{"compound": "a-HfO2 (6.7 OH/nm²)", "system": "reaction O-H* + HfI4 → O-HfI3* + HI at a full inhibitor layer of bis(dimethylamino)dimethylsilane (bound by SiMe2(NMe2)2 + H* → SiC4H12N* + C2H7N; 1.7 per nm²), slab cell with a surface area of 1.19 nm²", "method": "HSE06-D3(BJ)//r2SCAN+rVV10", "remark": "not checked against measurements; an unconfirmed saddle; one patch of a glass that a learned potential made; other bonds change too", "ETS relative to the separated reactants [eV]": -1.62, "change in transition-state energy on inhibition, inhibited minus uninhibited, most favourable site on each surface [eV]": 0.99}